Compound; Space group; System; Theory; Remark; Result
Ag2CdSiTe4; No. 121; -; r²SCAN+SOC; The undoped crystal's own electrons and holes change the coefficient by 10 μV/K or more up to 10¹⁸ per cm³ at 600 K and up to 10¹⁹ at 900 K, and the second set's often at heavier doping and lower temperature too. Those values, of which some even have their sign reversed, hang on the gap, and on giving electrons and holes the same relaxation time. r2SCAN usually makes a gap too narrow. HSE06 gives these bands a gap of 0.90 eV; "conductivity-to-relaxation-time ratio (undoped, a direction, 300 K) 4.8e-05 ×10¹⁸ per Ω m s; conductivity-to-relaxation-time ratio (undoped, a direction, 600 K) 0.019 ×10¹⁸ per Ω m s; conductivity-to-relaxation-time ratio (undoped, a direction, 900 K) 0.20 ×10¹⁸ per Ω m s; intrinsic σ/τ along c at 300 K 4.1e-05 ×10¹⁸ per Ω m s; intrinsic σ/τ along c at 600 K 0.017 ×10¹⁸ per Ω m s; intrinsic σ/τ along c at 900 K 0.16 ×10¹⁸ per Ω m s"
Ba2SrCaSb2O; No. 71; hole transport; HSE06+SOC; -; "600 K Seebeck coefficient when doped to 1e+18 carriers per cubic centimeter 471 μV/K; 600 K Seebeck coefficient when doped to 1e+19 carriers per cubic centimeter 277 μV/K; 600 K Seebeck coefficient when doped to 1e+20 carriers per cubic centimeter 104 μV/K; 600 K Seebeck coefficient when doped to 1e+21 carriers per cubic centimeter 40 μV/K"
SnP2O7 (tin(IV) pyrophosphate); No. 2; for T = 300 K; DFT (r2SCAN); -; "phonon thermal conductivity 3.7 W/(m·K); κ_lat without phonon-isotope scattering 3.8 W/(m·K); lattice thermal conductivity of a polycrystal with 100 nm grains 3.0 W/(m·K); lattice thermal diffusivity 2.0 mm²/s; constant-volume heat capacity 1.92 MJ/(m³ K); heat-capacity-weighted anharmonic linewidth (% of frequency) 2.4"
ScFeC2; No. 129; -; DFT (r2SCAN); -; "average on-site force constant of Sc 178 N/m; average on-site force constant of Fe 237 N/m; average on-site force constant of C 295 N/m"
HgMoO4; C2/c; at 300 K; DFT (r2SCAN); -; "phonon thermal conductivity 3.0 W/(m·K); κ_lat without phonon-isotope scattering 3.0 W/(m·K); lattice thermal conductivity of a polycrystal with 100 nm grains 2.2 W/(m·K); lattice thermal diffusivity 1.3 mm²/s; constant-volume heat capacity 2.30 MJ/(m³ K); heat-capacity-weighted anharmonic linewidth (% of frequency) 2.3"
3R-molybdenum diselenide; No. 160; for T = 600 K; r²SCAN+rVV10; -; "cubic anharmonicity of the forces at classical thermal amplitudes as a percentage of the harmonic term 17; four-phonon scattering as a percentage of all scattering of heat-carrying phonons 4; coherence contribution to lattice thermal conductivity in percent 0.00"
Zn5Te4S; No. 44; hole transport; HSE06+SOC; -; "600 K Seebeck coefficient when doped to 1e+18 carriers per cubic centimeter 522 μV/K; 600 K Seebeck coefficient when doped to 1e+19 carriers per cubic centimeter 326 μV/K; 600 K Seebeck coefficient when doped to 1e+20 carriers per cubic centimeter 141 μV/K; 600 K Seebeck coefficient when doped to 1e+21 carriers per cubic centimeter 49 μV/K"
CrTeS4; No. 10; for T = 600 K; r²SCAN+rVV10; -; "upper cut-off frequency enclosing 50% of the integrated spectral thermal conductivity κ(ω) 64 1/cm; upper cut-off frequency enclosing 90% of the integrated spectral thermal conductivity κ(ω) 149 1/cm"
C4H6O7Sr; No. 4; -; r²SCAN+rVV10; without LO-TO splitting; highest phonon wavenumber at q = 0 (without LO–TO splitting) 3762 1/cm
PrCuSn; P63/mmc; -; hybrid DFT (HSE06); -; "conductivity-to-relaxation-time ratio (undoped, a direction, 300 K) 200 ×10¹⁸ per Ω m s; conductivity-to-relaxation-time ratio (undoped, a direction, 600 K) 200 ×10¹⁸ per Ω m s; conductivity-to-relaxation-time ratio (undoped, a direction, 900 K) 200 ×10¹⁸ per Ω m s; intrinsic σ/τ along c at 300 K 76 ×10¹⁸ per Ω m s; intrinsic σ/τ along c at 600 K 77 ×10¹⁸ per Ω m s; intrinsic σ/τ along c at 900 K 82 ×10¹⁸ per Ω m s"
BaCo3V2O8(OH)2; R-3m; -; r²SCAN+U; -; formation energy from the elements -2.02 eV/atom
kotoite-type magnesium orthoborate; -; for T = 300 K; DFT (r2SCAN); -; "upper cut-off frequency enclosing 50% of the integrated spectral thermal conductivity κ(ω) 126 1/cm; upper cut-off frequency enclosing 90% of the integrated spectral thermal conductivity κ(ω) 259 1/cm"